Simulation summary

compound & symmetry & case & theory & electron work function [eV] \\
\hline
cubic ordered Hf$_{0.25}$Ti$_{0.75}$N (100) & Pm$\bar{3}$m & outermost layer Ti$_2$N$_2$, subsurface HfTiN$_2$ & r2SCAN & 2.80 \\
hexagonal Ba-Al-Sn compound Ba$_5$Al$_5$Sn (10$\bar{1}$1) & P$\bar{6}$m2 & outermost layer BaAl, subsurface 2 Ba & r2SCAN & 2.15 \\
Gd2CBr & P63/mmc & (10-10) surface, ending in Br (out of Gd2Br) over 2 Gd (out of Gd2Br) and 2 C & r2SCAN & 2.44 \\
rhombohedral ordered Sr$_{0.25}$Ca$_{0.75}$Al$_2$ (01$\bar{1}$2) & R3m & outermost layer a half layer of Al, subsurface SrCa & r2SCAN & 2.59 \\
orthorhombic Ca-Ru-Zn compound CaRuZn (001) & Imma & outermost layer Ca, subsurface 2 Ru & r2SCAN & 2.56 \\
tetragonal barium rhodium oxide (Ba$_2$RhO$_4$) & I4/mmm & (110) facet, outermost layer a half layer of O, subsurface Ba$_2$RhO$_2$ & r2SCAN & 4.17 \\
monoclinic V-Cr-Ir compound V$_8$Cr$_2$Ir (51$\bar{1}$) & C2/m & outermost layer V$_8$Cr$_2$Ir, subsurface V$_8$Cr$_2$Ir & r2SCAN & 4.80 \\
orthorhombic Y$_3$SbTe$_2$ (011) & Immm & outermost layer a half layer of Te, subsurface Y and Sb & r2SCAN+rVV10 & 3.62 \\
cubic Ti-Ni-Cu-In compound TiNiCuIn (100) & F$\bar{4}$3m & outermost layer NiCu, subsurface TiIn & r2SCAN & 4.50 \\
monoclinic Sc$_6$PTe$_3$Se$_2$ (131) & C2/m & outermost layer Sc, subsurface Sc$_4$PTe$_3$Se$_2$ & r2SCAN & 3.25 \\
hexagonal Sr-Ag-Bi compound SrAgBi (10$\bar{1}$0) & P6$_3$/mmc & outermost layer Ag (out of AgBi), subsurface Bi (out of AgBi) and 2 Sr & r2SCAN+rVV10 & 3.57 \\
orthorhombic Zr-Cu-Zn compound Zr$_2$CuZn$_3$ (102) & Pmm2 & outermost layer CuZn, subsurface Zr & r2SCAN & 3.96 \\
tetragonal Zr-Fe-Al compound ZrFe$_4$Al$_8$ (100) & I4/mmm & outermost layer ZrAl$_4$, subsurface Al & r2SCAN & 4.42 \\
tetragonal Fe-Ni-Al compound FeNiAl$_2$ (110) & P4/mmm & outermost layer a half layer of FeNi, subsurface 2 Al & r2SCAN & 4.03 \\
monoclinic copper cadmium indium selenide (Cu$_2$CdIn$_2$Se$_5$) & Cm & (001) facet, outermost layer a half layer of Se, subsurface Cu & r2SCAN+rVV10 & 4.32 \\
trigonal calcium iridium phosphide (CaIr$_2$P$_2$) & P3$_2$21 & (0001) facet, outermost layer a half layer of CaIr, subsurface P & r2SCAN & 4.40 \\
YPd2Sn & Fm-3m & (110) surface, ending in YPd2Sn over YPd2Sn & r2SCAN & 3.45 \\
tetragonal Ca-La-Bi compound CaLaBi$_6$ (001) & P4/mmm & outermost layer 2 Bi, subsurface LaBi & r2SCAN+rVV10 & 4.45 \\
orthorhombic niobium palladium silicide (NbPdSi) & Pnma & (001) facet, outermost layer Pd, subsurface Si & r2SCAN & 4.41 \\
orthorhombic yttrium iridium platinum silicide (Y$_2$IrPtSi$_4$) & Amm2 & (100) facet, outermost layer YPtSi$_2$, subsurface YIrSi$_2$ & r2SCAN & 4.11 \\
orthorhombic ruthenium iridium oxide (Ru$_7$IrO$_{16}$) & Immm & (011) facet, outermost layer a half layer of RuO$_2$, subsurface O, Ru, O, RuO$_2$, O, Ru, O and IrO$_2$ & r2SCAN & 5.27 \\
monoclinic barium gallium silicide (Ba$_3$Ga$_4$Si$_2$) & C2/m & (001) facet, outermost layer Ga, subsurface Ba and Si & r2SCAN & 2.96 \\
A15 V$_3$Ge (100) & Pm$\bar{3}$n & outermost layer a half layer of V, subsurface V$_2$Ge & r2SCAN & 3.83 \\
CsCl-type RhBe (110) & - & outermost layer RhBe, subsurface RhBe & r2SCAN & 4.89 \\